Within r2SCAN meta-GGA, KSr2P (R-3m) is found to have an atomic volume of 50.2 Å³ per atom.

Within r2SCAN, from the optical spectrum, Mg2VCO2 (I4/mmm) is found to have an intraband plasma frequency of 2.86 eV.